Calculations on a vacuum-separated Hf₀.₅Zr₀.₅O₂ (111) slab containing 6 cation layers and constructed from the monoclinic structure (space group P21/c) (Hf and Zr in alternate planes, bare, doped with 2 N for O and 1 O vacancy per 49 Å² cell, dopants in the middle layers) with r²SCAN on r²SCAN+rVV10 geometries (remark: not checked against measurements) yield a nitrogen incorporation energy with uptake of NH₃ and release of H₂O of 3.243 eV per N and a doping-induced change in vacuum-level offset (absolute value) of 0.00 eV.